Calculated properties

At the scalar-relativistic r2SCAN level, an isolated neutral Sr–La atom pair (lowest-energy state found, with respect to the isolated atoms) (remark: not checked against measurements; r2SCAN's free La atom has a configuration that isn't the lowest in CCSD(T)) shows a pair potential V(r) at r = 1.8 Å of 14.26 eV, a pair potential V(r) at r = 2 Å of 6.563 eV, a pair potential V(r) at r = 2.2 Å of 2.835 eV, a pair potential V(r) at r = 2.4 Å of 1.092 eV, a pair potential V(r) at r = 2.6 Å of 0.236 eV and a pair potential V(r) at r = 2.8 Å of -0.267 eV.
According to scalar-relativistic MP2, an isolated neutral He–Si atom pair (lowest-energy state found, with respect to the isolated atoms) (remark: not checked against measurements) has a pair potential V(r) at r = 0.6 Å of 66.64 eV, a pair potential V(r) at r = 0.7 Å of 39.57 eV, a pair potential V(r) at r = 0.8 Å of 23.70 eV, a pair potential V(r) at r = 0.9 Å of 14.38 eV, a pair potential V(r) at r = 1 Å of 8.882 eV and a pair potential V(r) at r = 1.1 Å of 5.632 eV.
At the scalar-relativistic ωB97M-V level, an isolated neutral Ni–Sr atom pair (lowest-energy state found, with respect to the isolated atoms) (remark: not checked against measurements) shows a pair potential V(r) at r = 1.2 Å of 39.65 eV, a pair potential V(r) at r = 1.3 Å of 24.17 eV, a pair potential V(r) at r = 1.4 Å of 14.50 eV, a pair potential V(r) at r = 1.5 Å of 8.525 eV, a pair potential V(r) at r = 1.6 Å of 4.886 eV and a pair potential V(r) at r = 1.8 Å of 1.406 eV.
At the scalar-relativistic PBE0 level, an isolated pair of neutral Tc and Au atoms (lowest electronic state found, relative to the separate atoms) (remark: not checked against measurements) shows a pair potential V(r) at r = 1.5 Å of 26.68 eV, a pair potential V(r) at r = 1.6 Å of 16.75 eV, a pair potential V(r) at r = 1.8 Å of 5.729 eV, a pair potential V(r) at r = 2 Å of 0.702 eV and a pair potential V(r) at r = 2.2 Å of -1.486 eV.
According to scalar-relativistic r2SCAN, an isolated neutral Al–Ba atom pair (lowest-energy state found, with respect to the isolated atoms) (remark: not checked against measurements) has a pair potential V(r) at r = 0.6 Å of 789.3 eV, a pair potential V(r) at r = 0.7 Å of 480.5 eV, a pair potential V(r) at r = 0.8 Å of 300.8 eV, a pair potential V(r) at r = 0.9 Å of 198.5 eV, a pair potential V(r) at r = 1 Å of 138.0 eV and a pair potential V(r) at r = 1.1 Å of 99.07 eV.
According to scalar-relativistic MP2, an isolated neutral Mn–Rh atom pair (lowest-energy state found, with respect to the isolated atoms) (remark: not checked against measurements) has a pair potential V(r) at r = 1.6 Å of 3.733 eV, a pair potential V(r) at r = 1.8 Å of 0.549 eV and a pair potential V(r) at r = 2 Å of -1.107 eV.
At the scalar-relativistic PBE0 level, an isolated neutral N–Hf atom pair (lowest-energy state found, with respect to the isolated atoms) (remark: not checked against measurements) shows a pair potential V(r) at r = 0.5 Å of 750.8 eV, a pair potential V(r) at r = 0.6 Å of 413.3 eV and a pair potential V(r) at r = 0.7 Å of 231.9 eV.
According to scalar-relativistic Hartree-Fock, an isolated neutral Rb–Xe atom pair (lowest-energy state found, with respect to the isolated atoms) (remark: not checked against measurements) has a pair potential V(r) at r = 3.5 Å of 0.264 eV, a pair potential V(r) at r = 3.75 Å of 0.170 eV and a pair potential V(r) at r = 4 Å of 0.118 eV.
According to scalar-relativistic MP2, an isolated pair of neutral Cl and Ru atoms (lowest electronic state found, relative to the separate atoms) (remark: not checked against measurements) has a pair potential V(r) at r = 0.8 Å of 290.2 eV, a pair potential V(r) at r = 0.9 Å of 173.8 eV, a pair potential V(r) at r = 1 Å of 105.1 eV, a pair potential V(r) at r = 1.1 Å of 64.02 eV, a pair potential V(r) at r = 1.2 Å of 39.21 eV and a pair potential V(r) at r = 1.3 Å of 23.62 eV.
According to scalar-relativistic MP2, an isolated pair of neutral He and Ta atoms (lowest electronic state found, relative to the separate atoms) (remark: not checked against measurements) has a pair potential V(r) at r = 0.1 Å of 9051.3 eV, a pair potential V(r) at r = 0.125 Å of 6194.8 eV, a pair potential V(r) at r = 0.15 Å of 4436.1 eV, a pair potential V(r) at r = 0.2 Å of 2462.0 eV, a pair potential V(r) at r = 0.25 Å of 1488.4 eV and a pair potential V(r) at r = 0.3 Å of 967.5 eV.
According to scalar-relativistic ωB97M-V, an isolated neutral Kr–Sb atom pair (lowest-energy state found, with respect to the isolated atoms) (remark: not checked against measurements) has a pair potential V(r) at r = 1.3 Å of 72.89 eV, a pair potential V(r) at r = 1.4 Å of 50.87 eV, a pair potential V(r) at r = 1.5 Å of 35.53 eV, a pair potential V(r) at r = 1.6 Å of 24.84 eV, a pair potential V(r) at r = 1.8 Å of 12.27 eV and a pair potential V(r) at r = 2 Å of 6.258 eV.
At the scalar-relativistic LDA level, an isolated neutral H–Zr atom pair (lowest-energy state found, with respect to the isolated atoms) (remark: not checked against measurements) shows a pair potential V(r) at r = 0.05 Å of 7663.2 eV, a pair potential V(r) at r = 0.07 Å of 4799.8 eV, a pair potential V(r) at r = 0.1 Å of 2815.1 eV, a pair potential V(r) at r = 0.125 Å of 1957.9 eV, a pair potential V(r) at r = 0.15 Å of 1422.4 eV and a pair potential V(r) at r = 0.2 Å of 824.6 eV.